According to r²SCAN, Fe substituting for Ga (site 7 of 7) in Ga7P3As3Sb (space group Imm2) (1 in 14) (remark: doubtful: the moment doesn't fit the electron count, so bands are partly filled on this k-mesh) has a total spin magnetic moment of the cell of 4.874 μ_B and a maximum site-projected spin moment of 3.573 μ_B.

At the r²SCAN level, a substitutional arsenic impurity at the sulfur site (As$_\text{S}$) in Cd$_2$HgS$_2$Se (space group I$\bar{4}$m2, no. 119) (site fraction 1/10) shows a unit-cell parameter a of 4.252 Å, a cell length c of 17.89 Å, a mean dopant–neighbour distance over the 4 closest atoms of 2.569 Å and a volume change per atom of 0.571 %.